First-principles data

PBEsol at r2SCAN's lattice run on baddeleyite-type HfO2, fluorine-for-oxygen substitution (FO), charge +1, at a 3-fold site of O, C1 symmetry, atom: the defect's F, with 3 Hf and 2 O as neighbours finished: highest local vibrational mode (LVM) frequency with only this atom allowed to move = 457 cm⁻¹
LAK on r2SCAN geometries run on amorphous phase of In-Ga-Zn-O with 2:1:1 cation stoichiometry, In atom (with a share of the trapped electrons; neighbours O at 2.13, 2.22, 2.26 and 2.29 Å; nearest metal In at 2.87 Å; 1.71 Å from the defect) at an O vacancy (charge 0; the missing O was bonded to 3 In; nearest metals In at 1.7 Å, In at 1.9 Å, In at 2.3 Å, In at 3.1 Å and Ga at 3.3 Å) (remark: such values missed their lab check, which had only other elements; a learned potential made the glass) finished: ¹¹⁵In quadrupole coupling C_Q (eQV_zz/h) = -260 MHz, η (EFG) = 0.38
RPBE on rescaled r2SCAN geometries run on CoSi2 (Fm-3m), free-standing 0.61 nm thick (111) film, 6 atomic layers, both faces Si-terminated and cut 0.77 Å above the next Co layer, with 8.2 F atoms/nm² adsorbed in an ordered layer on the top face, 300 K, current along [1-21] (remark: not checked against measurements) finished: ballistic conductance per unit width = 4.26 G₀/nm, area-normalized ballistic conductance = 0.531 ×10¹⁵ S/m², ballistic conductance per unit area normalised by its bulk value = 0.665, CRTA conductivity divided by the bulk value at identical τ = 0.628, fraction of the adsorbate-free film's ballistic conductance along the same lattice direction = 0.527
HSE06 on r2SCAN+rVV10 geometries run on polar orthorhombic (Pca21) Hf0.5Zr0.5O2 with Al on 6.25% of the cation sites and compensating vacancies on 1.56% of the O sites, (001) film at -2% biaxial strain, one quasi-random Hf15Zr15Al2O63 cell, uniform polarization reversal with oxygen crossing the cation planes, through Pbcm finished: computed band gap (at the transition state) = 4.88 eV
ωB97M-V//r2SCAN+rVV10 run on YF3(010) slab, reaction Y* + 3 F* + Al(CH3)3(g) → Y vacancy + YF2(CH3)(g) + AlF(CH3)2(g) at a top Y atom (originally bonded to 8 F), 1.66 nm² supercell (remark: r2SCAN+rVV10 missed its lab check on which materials etch) finished: overall reaction energy, normalized per atom removed = 7.24 eV
RPBE//rev-vdW-DF2 run on reaction MoCp(CO)2(NO)* + O* → Mo(cyclo[CCHCHCHCH])(CO)2(NO)* + OH* on Mo(321) finished: activation energy relative to the separately adsorbed reactants = 2.12 eV
DFT (r2SCAN) run on β-Si3N4 (P63/m), S on N's site, on the N site with 3 Si neighbours at a mean 1.74 Å, net spin 0 μB at charge -1 and 1 μB at charge -2, in a metastable form at charge -1 (remark: it has rearranged away from the named sites; one charge is never the lowest (negative U); from an extrapolated curve; such barriers missed their lab check, and real ones can be far lower) finished: classical electron trapping barrier from configuration-coordinate potential energy curves, defect charge -1 before capture = 0.00 eV
rev-vdW-DF2 run on gaseous Ru(C9H15O2)3 (C9H15O2 has SMILES CCCCC(C(C)=O)=C(C)[O-]), from the crystal with space group P-1, 2 formula units per primitive cell, hypothetical packing copied from the Co analogue finished: electric dipole moment = 1.84 D, mean Ru-O bond length = 1.993 angstrom
BEEF-vdW on rev-vdW-DF2 geometries run on (2×1)-reconstructed Si(100) surface with each dimer atom capped by a single H, ordered monolayer of the alkene C20H40 (Si-H* + R-CH=CH2 → Si-CH2CH2R*, R = octadecyl), 3.38 × 10¹⁴ molecules/cm², 2 per cell (remark: this kind of calculation missed its lab check; such changes were mostly too negative) finished: work function shift ΔΦ on coating (vacuum-level step, excluding band bending) = -0.71 eV
DFT (r2SCAN) run on InGaZnO4 (R3m) with Nb on 11.1% of the Zn sites (1.4×10²¹ cm⁻³), crystal with Ga and Zn in separate layers, periodic array of neutral dopants, at the undoped r2SCAN lattice, no spin-orbit coupling (remark: the same calculation in HSE06 missed its lab check) finished: computed ΔEg (undoped host, same electron density, jellium background) = -0.002 eV, blue shift of the absorption edge of the undoped host at the same electron concentration in jellium = 1.354 eV, electron optical mass in the jellium-doped pure host at equal carrier density = 0.465 m₀, unscreened ωp of the jellium-compensated pristine host at equal electron concentration = 2.01 eV
optB88-vdW//rev-vdW-DF2 run on step in which adsorbed CCHCHCHC and adsorbed O react to give adsorbed CCHCHCC and adsorbed OH on Ir(211) (remark: the same calculation in rev-vdW-DF2 missed its lab check) finished: activation energy relative to the separately adsorbed reactants = 1.77 eV
transition-state theory on optB88-vdW//r2SCAN+rVV10 (no better than guessing on published processes) run on bare ruthenium(0001) versus amorphous Al2O3, OH coverage 7.2 nm⁻², initial uptake of bis(ethylcyclopentadienyl)ruthenium after the inhibitor 3-hexyne (100 Pa; a layer with a one-molecule gap in each cell wherever it stays), gas-phase precursor at a pressure of 10 Pa (remark: r2SCAN+rVV10 missed its lab check on sticking probabilities; first steps on ideal surfaces, not a film's selectivity; one patch of a glass that a learned potential made; the slab has a lower form; this approach missed its lab check on selectivity; uptake on Ru(0001) is rough) finished: lg of the substrate-to-substrate uptake rate ratio, Ru(0001) divided by Al2O3, T = 250 °C = 6.7, lg of the substrate-to-substrate uptake rate ratio, Ru(0001) divided by Al2O3, T = 350 °C = 5.7
CCSD(T)//ωB97X-D3(BJ) run on the gas-phase dissociative electron attachment e⁻ + CrO(OH) → CrO⁻ + OH (remark: not checked against measurements; some of this molecule's thresholds have a large triples correction; a ground state's spin is unsure) finished: thermochemical reaction threshold ΔE(0 K) = 3.68 eV
HSE06 on r2SCAN geometries run on amorphous phase of In-Ga-Zn-O with 2:2:1 cation stoichiometry, O atom (bonded to 2 Ga and 1 Zn; 3.63 Å from the defect) at interstitial H (charge -1; as H on metal; nearest metals Ga at 1.6 Å, Ga at 2.4 Å, Zn at 2.5 Å, Zn at 3.0 Å and In at 3.5 Å) (remark: such values missed their lab check; a learned potential made the glass; usually not the lowest form at this charge; includes a lasting rearrangement of the glass) finished: ¹⁷O quadrupole coupling constant (C_Q) = 5.22 MHz
rev-vdW-DF2//r2SCAN+rVV10 run on trifluoroacetylacetone (enol) adsorbed on Si0.5Ge0.5(100)-(2×1), with one H on each dimer atom, coverage 0.82 per nm², reacted: C5H6O2F3 (with H from the surface, on Si) (remark: not checked against measurements; one random arrangement of the alloy; other products may be lower) finished: E_ads for reactive adsorption from the gas phase (negative if exothermic) = -1.10 eV
harmonic transition-state theory on r2SCAN+rVV10//rev-vdW-DF2 run on NiSi(010) surface step SiCl2F(ad) → SiCl2(ad) + F(ad) (Ni/Si-terminated, cell edges b < a < c) (remark: the same calculation in rev-vdW-DF2 missed its lab check on barriers) finished: log10 kf(200 °C) in s⁻¹ = 7.1, log10 kf(300 °C) in s⁻¹ = 8.0, log10 kf(400 °C) in s⁻¹ = 8.7, log10 of the reverse rate coefficient in s⁻¹ per surface site at 300 °C, for unit coverages of the reacting species = 1.5